DFT results

O* on the Ir(111)-supported Pt monolayer with +3% applied strain; the mean of r²SCAN and BEEF-vdW; adsorption energy E_ads of O at 1/4 monolayer -0.868 eV; differential O adsorption energy from 1/4 to 1/2 ML -0.452 eV; adsorption energy of oxygen on increasing the coverage from 1/2 to 1 ML 0.536 eV; surface-normal vibrational wavenumber of O at 1/4 ML 430 1/cm; energy cost of switching the first and second atomic layers with O on the surface -0.026 eV per atom
O* on the Ir(111)-supported Ru monolayer with -4.5% applied strain; r²SCAN (VASP, free layers: 2, k points: 12, layers: 4, spin orbit: False); adsorption energy E_ads of O at 1/4 monolayer -2.79 eV; differential O adsorption energy from 1/4 to 1/2 ML -2.43 eV; work function change at 1/4 ML 0.40 eV; surface-normal vibrational wavenumber of O at 1/4 ML 561 1/cm
O* on the Ag(111)-supported Os monolayer with -3% applied strain; PET-MAD (a learned potential); adsorption energy E_ads of O at 1/4 monolayer -5.02 eV; differential O adsorption energy from 1/4 to 1/2 ML -3.74 eV; adsorption energy of oxygen on increasing the coverage from 1/2 to 1 ML -2.99 eV; surface-normal vibrational wavenumber of O at 1/4 ML 469 1/cm
O adsorbed on monolayer Tc on Re/Au(111); PET-MAD (a learned potential); adsorption energy E_ads of O at 1/4 monolayer -5.01 eV; differential O adsorption energy from 1/4 to 1/2 ML -4.56 eV; adsorption energy of oxygen on increasing the coverage from 1/2 to 1 ML -3.97 eV; surface-normal vibrational wavenumber of O at 1/4 ML 521 1/cm
O on V(110) under +1% strain; r²SCAN (VASP, four layers); adsorption energy E_ads of O at 1/4 monolayer -5.44 eV; differential O adsorption energy from 1/4 to 1/2 ML -4.86 eV; adsorption energy of oxygen on increasing the coverage from 1/2 to 1 ML -3.92 eV; work function change at 1/4 ML -0.25 eV
O_ads on Ir(111) covered with one monolayer of Pd; r²SCAN (our DFT code); adsorption energy E_ads of O at 1/4 monolayer -1.08 eV; work function change at 1/4 ML 0.89 eV; surface-normal vibrational wavenumber of O at 1/4 ML 468 1/cm
O* on the Ru(0001)-supported W monolayer with +1% applied strain; BEEF-vdW (VASP); adsorption energy E_ads of O at 1/4 monolayer -3.95 eV; work function change at 1/4 ML 0.01 eV
O* on the W(110)-supported Re monolayer with -0.7% applied strain; the mean of r²SCAN and BEEF-vdW; adsorption energy E_ads of O at 1/4 monolayer -3.39 eV; differential O adsorption energy from 1/4 to 1/2 ML -3.17 eV; adsorption energy of oxygen on increasing the coverage from 1/2 to 1 ML -2.63 eV; work function change at 1/4 ML 0.21 eV; surface-normal vibrational wavenumber of O at 1/4 ML 506 1/cm; energy cost of switching the first and second atomic layers with O on the surface -0.12 eV per atom
oxygen on a monolayer of Al on Ag(111) at -4.5% strain; PET-MAD (a learned potential); adsorption energy E_ads of O at 1/4 monolayer -5.27 eV; differential O adsorption energy from 1/4 to 1/2 ML -5.68 eV; adsorption energy of oxygen on increasing the coverage from 1/2 to 1 ML -6.37 eV; surface-normal vibrational wavenumber of O at 1/4 ML 420 1/cm
O on Al(111) under -4.5% strain; PET-MAD (a learned potential); adsorption energy E_ads of O at 1/4 monolayer -5.35 eV; differential O adsorption energy from 1/4 to 1/2 ML -5.36 eV; adsorption energy of oxygen on increasing the coverage from 1/2 to 1 ML -5.56 eV; surface-normal vibrational wavenumber of O at 1/4 ML 443 1/cm
O on Fe(110) under +0.5% strain; the mean of r²SCAN and BEEF-vdW; adsorption energy E_ads of O at 1/4 monolayer -3.43 eV; differential O adsorption energy from 1/4 to 1/2 ML -2.28 eV; adsorption energy of oxygen on increasing the coverage from 1/2 to 1 ML -1.36 eV; work function change at 1/4 ML 0.51 eV; surface-normal vibrational wavenumber of O at 1/4 ML 479 1/cm; energy cost of switching the first and second atomic layers with O on the surface 0.00 eV per atom
O on Ir(111) under -4.5% strain; r²SCAN (VASP); adsorption energy E_ads of O at 1/4 monolayer -1.47 eV; differential O adsorption energy from 1/4 to 1/2 ML -0.981 eV; work function change at 1/4 ML 0.47 eV; surface-normal vibrational wavenumber of O at 1/4 ML 550 1/cm
O/Ni(111); RPA (GPAW); adsorption energy E_ads of O at 1/4 monolayer -1.78 eV; differential O adsorption energy from 1/4 to 1/2 ML -0.892 eV
O* on the Os(0001)-supported Pd monolayer with +1.6% applied strain; PET-MAD (a learned potential); adsorption energy E_ads of O at 1/4 monolayer -1.90 eV; differential O adsorption energy from 1/4 to 1/2 ML -1.26 eV; adsorption energy of oxygen on increasing the coverage from 1/2 to 1 ML -0.103 eV; surface-normal vibrational wavenumber of O at 1/4 ML 439 1/cm
atomic oxygen on the Ag monolayer supported on Pt/Au(111) at a strain of -2%; PET-MAD (a learned potential); adsorption energy E_ads of O at 1/4 monolayer -1.29 eV; differential O adsorption energy from 1/4 to 1/2 ML -0.141 eV; adsorption energy of oxygen on increasing the coverage from 1/2 to 1 ML 1.04 eV; surface-normal vibrational wavenumber of O at 1/4 ML 407 1/cm
oxygen on a monolayer of W on Ru on Ir(111); PET-MAD (a learned potential); adsorption energy E_ads of O at 1/4 monolayer -5.15 eV; differential O adsorption energy from 1/4 to 1/2 ML -5.15 eV; adsorption energy of oxygen on increasing the coverage from 1/2 to 1 ML -4.73 eV; surface-normal vibrational wavenumber of O at 1/4 ML 546 1/cm